Simulation summary

A (1 0 0)-oriented surface of CuMn2O5 [C2/c] was studied in r2SCAN+U, where its surface energy equals 0.92 J/m2. A (1 0 1)-oriented surface of TiNi2Rh [P4/mmm] was studied in r2SCAN, where its surface energy equals 2.69 J/m2. The (010) surface of Zr3W(P2O7)4 [P1] was studied in r2SCAN, where its surface energy equals 0.89 J/m2. A (1 0 0)-oriented surface of NiGeSb [P21/c] (alternate slab termination, spin-restricted) was studied in r2SCAN, where its surface energy equals 0.95 J/m2. A (0 2 1)-oriented surface of CaInBr3 [Cmcm] was studied in r2SCAN+rVV10, where its surface energy equals 0.26 J/m2. Within r2SCAN, a (3 3 1)-oriented surface of La6CoPb2 [Fm-3m] (spin-paired calculation) is found to have a surface energy of 0.73 J/m2. Within r2SCAN, a (0 0 1)-oriented surface of MnCo5Al2 [P4/mmm] is found to have a surface energy of 2.49 J/m2. A (1 1 -1)-oriented surface of La8Sc7InO24 [P-1] was studied in r2SCAN, where its surface energy equals 1.31 J/m2. Within r2SCAN, the (041) surface of Y2Al3Si4 [Cmce] is found to have a surface energy of 0.93 J/m2. The (10-12) surface of Sc4GeN3 [P63/mmc] was studied in r2SCAN+rVV10, where its surface energy equals 2.06 J/m2. Within r2SCAN+rVV10, the (10-10) surface of Sc6ZnTe2 [P-62m] is found to have a surface energy of 1.10 J/m2. A (0 1 0)-oriented surface of Mg3ZnTe4 [Pmm2] was studied in r2SCAN+rVV10, where its surface energy equals 0.44 J/m2. A (0 1 1)-oriented surface of Pb24O23Se [Amm2] was studied in r2SCAN+rVV10, where its surface energy equals 0.40 J/m2. Within r2SCAN, a (1 0 2)-oriented surface of Ti2ZnAl [P4/mmm] is found to have a surface energy of 1.80 J/m2. Within r2SCAN+rVV10, the (112) surface of YRu2SiC [Cmcm] is found to have a surface energy of 2.05 J/m2. Within r2SCAN, a (1 1 4)-oriented surface of KCuSn3 [I4mm] is found to have a surface energy of 0.50 J/m2. A (0 0 1)-oriented surface of ScRuAl [I4mm] was studied in r2SCAN, where its surface energy equals 1.41 J/m2. A (1 0 2)-oriented surface of Ca3Pt2Cu [Pnma] was studied in r2SCAN, where its surface energy equals 0.81 J/m2. Within r2SCAN+rVV10, a (2 1 3)-oriented surface of AgCuZnGeSe4 [I-4] (remark: may be polar) is found to have a surface energy of 0.59 J/m2. Within r2SCAN, a (1 -1 0)-oriented surface of bismuth tantalate (BiTaO4) [P-1] is found to have a surface energy of 0.79 J/m2. Within r2SCAN, the (041) surface of CsYCdTe3 [Cmcm] is found to have a surface energy of 0.30 J/m2. Within r2SCAN, a (1 1 1)-oriented surface of Sr8Cr7TeO32 [P1] (spin-paired calculation) is found to have a surface energy of 0.36 J/m2. A (1 1 0)-oriented surface of Sr16Co7InNb8O48 [Fm-3m] (spin-paired calculation) was studied in r2SCAN+U, where its surface energy equals 1.72 J/m2. A (1 0 3)-oriented surface of BaAgIn2Sn [I4mm] was studied in r2SCAN, where its surface energy equals 0.65 J/m2.